1. bare Ru(0001) surface, reaction RuCp2 → C10H9Ru* + H* (by C-H scission; RuCp2 = bis(cyclopentadienyl)ruthenium) at a full inhibitor layer of butanethiol (bound by BuSH → C4H9S* + ½ H2; 5.7 per nm²), less one molecule per cell,, 1.57 nm² of surface per supercell: optB88-vdW//r²SCAN+rVV10 (remark: not checked against measurements; an unconfirmed saddle) ETS relative to the separated reactants 0.72 eV, reaction barrier from the adsorbed state 1.40 eV, ΔE‡ shift of the TS level by the inhibitor (inhibited − uninhibited, best site on each) 2.28 eV
2. amorphous SiO2 film surface with an areal OH density of 4.1/nm², reaction O-H* + Ru(EtCp)2 → O-Ru(EtCp)* + EtCpH (Ru(EtCp)2 = bis(ethylcyclopentadienyl)ruthenium) at a full inhibitor layer of butanoic acid (bound by nPrCOOH + OH* → C4H7O2* + H2O; 3.4 per nm²), 1.45 nm² of surface per supercell: r²SCAN+rVV10 (remark: not checked against measurements; a higher saddle may lie on the way; one patch of a glass that a learned potential made; the slab has a lower form) ETS relative to the separated reactants 3.23 eV, reaction barrier from the adsorbed state 4.09 eV
3. amorphous HfO2 film surface with an areal OH density of 6.7/nm², reaction ZrCp(NMe2)3 → Zr(C5H5)(NMe2)2* + NMe2* (ZrCp(NMe2)3 = (cyclopentadienyl)tris(dimethylamido)zirconium), 1.19 nm² of surface per supercell: r²SCAN+rVV10 (remark: this method missed its lab check on barriers; a lower path may exist; one patch of a glass that a learned potential made; the saddle may be that of another motion) ETS relative to the separated reactants -0.30 eV
4. bare Mo(110), reaction ZnEt2 → ZnEt* + Et* (ZnEt2 = diethylzinc) at a full inhibitor layer of (dimethylamino)trimethylsilane (bound by SiMe3(NMe2) → SiC5H14N* + ½ H2; 2.0 per nm²), 1.54 nm² cell: rev-vdW-DF2//r²SCAN+rVV10 (remark: not checked against measurements; a lower path may exist; from a constrained structure, not a true saddle; the inhibitors move aside, over an unknown barrier; the top may be a constrained point on the way into the layer) ETS relative to the separated reactants -0.06 eV, ΔE‡ shift of the TS level by the inhibitor (inhibited − uninhibited, best site on each) 1.60 eV
5. amorphous Al2O3 film surface with an areal OH density of 7.2/nm², reaction O-H* + Ru(EtCp)2 → O-Ru(EtCp)* + EtCpH (Ru(EtCp)2 = bis(ethylcyclopentadienyl)ruthenium) at a full inhibitor layer of bis(dimethylamino)dimethylsilane (bound by SiMe2(NMe2)2 + H* → SiC4H12N* + C2H7N; 1.8 per nm²), less one molecule per cell,, 1.11 nm² of surface per supercell: r²SCAN+rVV10 (remark: not checked against measurements; an unconfirmed saddle; one patch of a glass that a learned potential made; the slab has a lower form) ETS relative to the separated reactants 0.79 eV, reaction barrier from the adsorbed state 1.97 eV, ΔE‡ shift of the TS level by the inhibitor (inhibited − uninhibited, best site on each) -0.07 eV
6. bare W(110) surface, reaction Zr(NMe2)4 → Zr(NMe2)3* + NMe2* (Zr(NMe2)4 = tetrakis(dimethylamido)zirconium) at a full inhibitor layer of acetic acid (bound by AcOH → C2H3O2* + ½ H2; 7.4 per nm²), 1.48 nm² of surface per supercell: rev-vdW-DF2//r²SCAN+rVV10 (remark: not checked against measurements; from a constrained structure, not a true saddle; the inhibitors move aside, over an unknown barrier) ETS relative to the separated reactants 5.94 eV, reaction barrier from the adsorbed state 6.45 eV, ΔE‡ shift of the TS level by the inhibitor (inhibited − uninhibited, best site on each) 9.10 eV
7. bare TiN(100) slab, reaction [CO2]H* + RuO4 → [CO2]ORuO2(OH)* at a full inhibitor layer of HCOOH (bound by HCOOH → CHO2* + ½ H2; 5.6 per nm²), 1.78 nm² of surface per supercell: r²SCAN+rVV10 (remark: not checked against measurements; its electronic state is in doubt) ETS relative to the separated reactants -0.52 eV, reaction energy before product desorption, relative to the separated reactants -2.47 eV
8. amorphous Si3N4 with 4.3 NH2 and 4.3 NH per nm², reaction N-H* + MoO2Cl2 → N-MoO2Cl* + HCl at a full inhibitor layer of acetylacetone (enol) (bound by Hacac + NH2* → C5H7O2* + NH3; 3.4 per nm²), 1.16 nm² cell: optB88-vdW//r²SCAN+rVV10 (remark: not checked against measurements; from a constrained structure, not a true saddle; its edge-sharing tetrahedra may be unusually reactive; one patch of a glass that a learned potential made; the slab has a lower form) ETS relative to the separated reactants 2.87 eV, reaction barrier from the adsorbed state 3.87 eV
9. bare Cu(111), reaction HexSH → C6H13S* + H* (by S-H scission; HexSH = hexanethiol), 0.88 nm² cell: RPBE//r²SCAN+rVV10 (remark: r2SCAN+rVV10 missed its lab check on barriers) ETS relative to the separated reactants 0.90 eV
10. hydroxylated (-111) surface of monoclinic ZrO2, with 4.5 bridging OH groups per nm², reaction [C4H10O3P]H* + Ru(EtCp)2 → [C4H10O3P]Ru(EtCp)* + EtCpH (Ru(EtCp)2 = bis(ethylcyclopentadienyl)ruthenium) at a full inhibitor layer of butylphosphonic acid (bound by BuPO3H2 + OH* → PC4H10O3* + H2O; 4.5 per nm²), less one molecule per cell,, 1.33 nm² of surface per supercell: rev-vdW-DF2//r²SCAN+rVV10 (remark: not checked against measurements; from a constrained structure, not a true saddle; the reference layer relaxed to a lower form) ETS relative to the separated reactants 2.05 eV, reaction barrier from the adsorbed state 2.94 eV
11. bare Co(0001) surface, reaction [C2H5O]* + HfCl4 → Cl* + [C2H5O]HfCl3 at a full inhibitor layer of ethanol (bound by EtOH → C2H5O* + ½ H2; 5.4 per nm²), less one molecule per cell,, 1.47 nm² of surface per supercell: optB88-vdW//r²SCAN+rVV10 (remark: not checked against measurements; the reference layer relaxed to a lower form; the top may be a constrained point on the way into the layer) ETS relative to the separated reactants -0.08 eV
12. Cu2O(100) model of the Cu native oxide, with 5.6 bridging OH sites per nm², reaction Hf(NMe2)4 → Hf(NMe2)3* + NMe2* (Hf(NMe2)4 = tetrakis(dimethylamido)hafnium) at a full inhibitor layer of 3-hexyne (bound by hexyne + H* → C6H11*; 2.8 per nm²), 1.43 nm² of surface per supercell: rev-vdW-DF2//r²SCAN+rVV10 (remark: not checked against measurements; a higher saddle may lie on the way; an unconfirmed saddle) ETS relative to the separated reactants 2.03 eV, reaction barrier from the adsorbed state 2.52 eV